Simulation summary

r2SCAN with HSE06 band edges gives the H interstitial (H<sub>i</sub>) in Mg<sub>6</sub>O<sub>8</sub>Zr (Fm-3m, #225) (remark: The perfect crystal gains by a distortion that a defect or a carrier set off in another calculation, so it is probably unstable at 0 K, and these numbers are for the undistorted form) a number of singly occupied orbitals in the +1 charge state of 0.00, a number of singly occupied orbitals in the 0 charge state of 1 and a number of singly occupied orbitals in the -1 charge state of 0.00.

r2SCAN with HSE06 band edges gives a native W interstitial (W<sub>i</sub>) in O<sub>6</sub>Sc<sub>2</sub>W (P4<sub>2</sub>/mnm, #136) (remark: further charges may be stable) a number of singly occupied orbitals in the +6 charge state of 0.00, a number of singly occupied orbitals in the +4 charge state of 0.00, a number of singly occupied orbitals in the +2 charge state of 0.00, a number of singly occupied orbitals in the +1 charge state of 1 and a number of singly occupied orbitals in the 0 charge state of 0.00.

r2SCAN with HSE06 band edges gives Zr at the Lu position (ZrLu) in Lu<sub>2</sub>O<sub>11</sub>Ti<sub>4</sub> (C2/c, #15) (remark: further charges may be stable) a number of singly occupied orbitals in the +1 charge state of 0.00 and a number of singly occupied orbitals in the 0 charge state of 1.

r2SCAN with HSE06 band edges predicts that Cd at the Ag position (CdAg) in AgCoO<sub>2</sub> (silver cobaltite) (P6<sub>3</sub>/mmc, #194) (site 2a: 0 0 0) (remark: further charges may be stable) has a number of singly occupied orbitals in the +1 charge state of 0.00 and a number of singly occupied orbitals in the 0 charge state of 1.

r2SCAN with HSE06 band edges predicts that N on O's site in Zr3GeO8 (I-42m) (site 8i at 0.21 0.21 0.41) (remark: further charges may be stable) has a number of singly occupied orbitals in the +3 charge state of 0.00, a number of singly occupied orbitals in the +2 charge state of 1, a number of singly occupied orbitals in the +1 charge state of 0.00 and a number of singly occupied orbitals in the -1 charge state of 0.00.

r2SCAN with HSE06 band edges predicts that a Cu antisite on the Be site (CuBe) in kesterite BeCu<sub>2</sub>Se<sub>4</sub>Sn (remark: further charges may be stable) has a number of singly occupied orbitals in the +1 charge state of 2 and a number of singly occupied orbitals in the -1 charge state of 0.00.

r2SCAN with HSE06 band edges predicts that Li at the Mg position (LiMg) in β-anhydrous magnesium sulfate (remark: further charges may be stable) has a number of singly occupied orbitals in the 0 charge state of 1 and a number of singly occupied orbitals in the -1 charge state of 0.00.

r2SCAN+rVV10 with HSE06 band edges gives interstitial H in Rb2CuTaSe4 (Fddd) a number of singly occupied orbitals in the +1 charge state of 0.00, a number of singly occupied orbitals in the 0 charge state of 1 and a number of singly occupied orbitals in the -1 charge state of 0.00.

r2SCAN with HSE06 band edges gives Ge vacancy in stannite Cu2CdGeSe4 (I-42m) a number of singly occupied orbitals in the -2 charge state of 2.

r2SCAN with HSE06 band edges gives a native F interstitial (F<sub>i</sub>) in F<sub>6</sub>InY (Fm-3m, #225) a number of singly occupied orbitals in the 0 charge state of 1 and a number of singly occupied orbitals in the -1 charge state of 0.00.

r2SCAN with HSE06 band edges gives a native F interstitial (F<sub>i</sub>) in Ag<sub>2</sub>BaF<sub>6</sub>Pd (C2/m, #12) (remark: further charges may be stable) a number of singly occupied orbitals in the 0 charge state of 1 and a number of singly occupied orbitals in the -1 charge state of 0.00.

r2SCAN with HSE06 band edges gives Nb at the Ta position (NbTa) in B-ditantalum pentoxide (remark: further charges may be stable) a number of singly occupied orbitals in the 0 charge state of 0.00 and a number of singly occupied orbitals in the -1 charge state of 1.

r2SCAN with HSE06 band edges predicts that Pd at the Ge position (PdGe) in zinc-blende GeSi (F-43m, #216) (remark: further charges may be stable) has a number of singly occupied orbitals in the 0 charge state of 0.00, a number of singly occupied orbitals in the -1 charge state of 1 and a number of singly occupied orbitals in the -2 charge state of 0.00.

r2SCAN with HSE06 band edges gives a native O interstitial (O<sub>i</sub>) in Cd<sub>4</sub>OS<sub>3</sub> (Pmn2<sub>1</sub>, #31) a number of singly occupied orbitals in the +1 charge state of 1 and a number of singly occupied orbitals in the 0 charge state of 0.00.

r2SCAN with HSE06 band edges gives a vacant Ge site (VGe) in Ge<sub>3</sub>O<sub>8</sub>Sr<sub>2</sub> (C2/m, #12) (Wyckoff position 4h (0, 0.26, 0.5)) a number of singly occupied orbitals in the -4 charge state of 0.00.

r2SCAN with HSE06 band edges predicts that a vacant Cd site (VCd) in Cd<sub>2</sub>S<sub>3</sub>Zn (Imm2, #44) (remark: further charges may be stable) has a number of singly occupied orbitals in the +2 charge state of 0.00, a number of singly occupied orbitals in the -1 charge state of 1 and a number of singly occupied orbitals in the -2 charge state of 0.00.